r2SCAN meta-GGA predicts that Ca8Al (I4/mmm) has a bulk modulus B of 21 GPa.

r²SCAN+U gives Bi2 Ge1 Ni1 O6 (R3, #146) a bulk modulus B of 121 GPa.

r2SCAN meta-GGA gives LuCuIn (P-62m) a bulk modulus B of 90 GPa.

r2SCAN meta-GGA predicts that Ti3Mo3B4 (Amm2) has a bulk modulus B of 254 GPa.